Calculated properties

AlGaNP in Pmc2₁, No. 26
functional: DFT-PBE
energy of formation: -0.55 eV per atom